1. TiSi2-type RuAl2, (001) plane strained biaxially by -3%, remaining dimensions unchanged: r2SCAN (remark: without LO-TO splitting) highest-frequency Γ mode without LO–TO splitting 505 cm^-1
2. YCoAl5 (P4/mmm), uniaxial ε_[100] = +3%, ε⊥ = 0: PBEsol+DMFT largest screened d-shell local moment in the paramagnetic phase 0.057 μ_B, largest instantaneous d-shell magnetic moment 1.330 μ_B, quasiparticle mass enhancement 1.097
3. BeZn4S3Te2 (R3m), biaxially strained by +2% in the (10-10) plane: PET-OMat-S (machine-learned potential) min. optical phonon freq. at Γ (imag. as negative) 33.59 cm^-1
4. SrBi2O4 (C2/m), (100) plane strained biaxially by +1.5%, remaining dimensions unchanged: LDA calculated direct gap Eg,dir 2.683 eV
5. ScNiAs (F-43m), biaxially strained by -0.5% in the (001) plane: r2SCAN (remark: without LO-TO splitting) highest-frequency Γ mode without LO–TO splitting 272 cm^-1
6. Ga2S2Te (I41md): RS-DDH+SOC calculated band gap 3.17 eV
7. Ba2SrCaC4O12 (Pm): PBEsol volume 13.7 A^3/atom
8. SiSSe (C2/m), at 1 GPa: HSE06+D3 d_max from Si to its first coordination shell 2.265 angstrom, volume change -9.020 %